Computed values

MgZrNi2Bi2 (I-42d), temperature: 300, doping: 20 by r2SCAN with spin-orbit coupling -> conductivity effective mass at an electron concentration of 10²⁰ cm⁻³ and 300 K 0.95 m_0, (S²σ)_max for electron doping (CRTA, τ = 10 fs, T = 300 K) 16.4 μW/(cm K²), best-axis power factor S²σ at optimal electron doping at 300 K for a relaxation time of 10 fs 18.2 μW/(cm K²), inertial (conductivity) effective mass at 300 K with 10²⁰ holes/cm³ 0.57 m_0, peak thermoelectric power factor (PF) for holes at 300 K with a constant relaxation time of 10 fs 3.9 μW/(cm K²), p-type PF_max (best axis, 300 K, τ = 10 fs) 4.1 μW/(cm K²)
tetragonal KCdAs (P4/nmm, no. 129), temperature: 300, doping: 20 by r2SCAN with spin-orbit coupling -> conductivity effective mass at an electron concentration of 10²⁰ cm⁻³ and 300 K 0.24 m_0, (S²σ)_max for electron doping (CRTA, τ = 10 fs, T = 300 K) 1.3 μW/(cm K²), best-axis power factor S²σ at optimal electron doping at 300 K for a relaxation time of 10 fs 1.4 μW/(cm K²), inertial (conductivity) effective mass at 300 K with 10²⁰ holes/cm³ 0.65 m_0, peak thermoelectric power factor (PF) for holes at 300 K with a constant relaxation time of 10 fs 10.5 μW/(cm K²), p-type PF_max (best axis, 300 K, τ = 10 fs) 15.7 μW/(cm K²)
Na2PtH6 (Fm-3m), temperature: 300, doping: 20 by r2SCAN meta-GGA -> conductivity effective mass at an electron concentration of 10²⁰ cm⁻³ and 300 K 0.44 m_0, Fermi surface complexity factor at 300 K for an electron concentration of 10²⁰ cm⁻³ 2.9, best-axis power factor S²σ at optimal electron doping at 300 K for a relaxation time of 10 fs 8.3 μW/(cm K²), inertial (conductivity) effective mass at 300 K with 10²⁰ holes/cm³ 1.37 m_0, p-type N<sub>v</sub>*K* at 300 K and a carrier density of 10²⁰ cm⁻³ 5.6, p-type PF_max (best axis, 300 K, τ = 10 fs) 31.8 μW/(cm K²)
orthorhombic KCuZrTe<sub>3</sub> (Cmcm, no. 63), temperature: 300, doping: 20 by r2SCAN with spin-orbit coupling -> conductivity effective mass at an electron concentration of 10²⁰ cm⁻³ and 300 K 0.37 m_0, (S²σ)_max for electron doping (CRTA, τ = 10 fs, T = 300 K) 18.7 μW/(cm K²), best-axis power factor S²σ at optimal electron doping at 300 K for a relaxation time of 10 fs 59.1 μW/(cm K²), inertial (conductivity) effective mass at 300 K with 10²⁰ holes/cm³ 0.38 m_0
RbLiCd2Bi2 (P-3m1), temperature: 300, doping: 20 by PBEsol with spin-orbit coupling -> conductivity effective mass at an electron concentration of 10²⁰ cm⁻³ and 300 K 0.22 m_0, (S²σ)_max for electron doping (CRTA, τ = 10 fs, T = 300 K) 6.2 μW/(cm K²), best-axis power factor S²σ at optimal electron doping at 300 K for a relaxation time of 10 fs 9.0 μW/(cm K²), inertial (conductivity) effective mass at 300 K with 10²⁰ holes/cm³ 0.38 m_0, peak thermoelectric power factor (PF) for holes at 300 K with a constant relaxation time of 10 fs 18.9 μW/(cm K²), p-type PF_max (best axis, 300 K, τ = 10 fs) 25.2 μW/(cm K²)
cubic KBaP (F-43m, no. 216), temperature: 300, doping: 20 by r2SCAN meta-GGA -> conductivity effective mass at an electron concentration of 10²⁰ cm⁻³ and 300 K 1.05 m_0, best-axis power factor S²σ at optimal electron doping at 300 K for a relaxation time of 10 fs 29.2 μW/(cm K²), p-type N<sub>v</sub>*K* at 300 K and a carrier density of 10²⁰ cm⁻³ 6.1, p-type PF_max (best axis, 300 K, τ = 10 fs) 31.1 μW/(cm K²)
TbAlGeTe (P3m1), temperature: 300, doping: 20 by DFT (PBEsol) (remark: 4f levels left out) -> conductivity effective mass at an electron concentration of 10²⁰ cm⁻³ and 300 K 0.38 m_0, Fermi surface complexity factor at 300 K for an electron concentration of 10²⁰ cm⁻³ 4.2, inertial (conductivity) effective mass at 300 K with 10²⁰ holes/cm³ 0.30 m_0, p-type N<sub>v</sub>*K* at 300 K and a carrier density of 10²⁰ cm⁻³ 1.5, dual-sign Seebeck coefficient at 300 K 0 μV K⁻¹
LiTb3SnTe3 (Pm-3m), temperature: 300, doping: 20 by r2SCAN with spin-orbit coupling -> conductivity effective mass at an electron concentration of 10²⁰ cm⁻³ and 300 K 0.17 m_0, inertial (conductivity) effective mass at 300 K with 10²⁰ holes/cm³ 0.25 m_0
orthorhombic NaCdSb (Pnma, no. 62), temperature: 300, doping: 20 by r2SCAN meta-GGA -> conductivity effective mass at an electron concentration of 10²⁰ cm⁻³ and 300 K 0.20 m_0, Fermi surface complexity factor at 300 K for an electron concentration of 10²⁰ cm⁻³ 2.5, best-axis power factor S²σ at optimal electron doping at 300 K for a relaxation time of 10 fs 9.0 μW/(cm K²), inertial (conductivity) effective mass at 300 K with 10²⁰ holes/cm³ 0.61 m_0, p-type N<sub>v</sub>*K* at 300 K and a carrier density of 10²⁰ cm⁻³ 1.4, p-type PF_max (best axis, 300 K, τ = 10 fs) 4.7 μW/(cm K²)
Bi2SeCl (R-3m), temperature: 300, doping: 20 by r2SCAN meta-GGA -> conductivity effective mass at an electron concentration of 10²⁰ cm⁻³ and 300 K 0.33 m_0, Fermi surface complexity factor at 300 K for an electron concentration of 10²⁰ cm⁻³ 6.9, best-axis power factor S²σ at optimal electron doping at 300 K for a relaxation time of 10 fs 23.8 μW/(cm K²), inertial (conductivity) effective mass at 300 K with 10²⁰ holes/cm³ 0.40 m_0, p-type N<sub>v</sub>*K* at 300 K and a carrier density of 10²⁰ cm⁻³ 6.4, p-type PF_max (best axis, 300 K, τ = 10 fs) 22.3 μW/(cm K²)
orthorhombic Hg<sub>3</sub>Te<sub>2</sub>S (Imm2, no. 44), temperature: 300, doping: 20 by r2SCAN meta-GGA -> conductivity effective mass at an electron concentration of 10²⁰ cm⁻³ and 300 K 0.24 m_0, Fermi surface complexity factor at 300 K for an electron concentration of 10²⁰ cm⁻³ 0.6, best-axis power factor S²σ at optimal electron doping at 300 K for a relaxation time of 10 fs 1.7 μW/(cm K²), inertial (conductivity) effective mass at 300 K with 10²⁰ holes/cm³ 0.51 m_0, p-type N<sub>v</sub>*K* at 300 K and a carrier density of 10²⁰ cm⁻³ 1.5, p-type PF_max (best axis, 300 K, τ = 10 fs) 8.2 μW/(cm K²)